Simulation summary

When triclinic Sn2In6Cu3Li3S14 (P1, no. 1) is calculated with a switching path (energies and Berry phases in r2SCAN+rVV10), the intrinsic coercive field is 62.6 MV/cm. We ran r2SCAN meta-GGA on Ta4ReSi3 (I4/mcm) and found that its crystal density is 13.51 g/cm³, its formation energy with respect to competing phases is 32 meV/atom, its energy of cohesion is 7.26 eV per atom and its D(E_F) is 0.52 per eV per atom.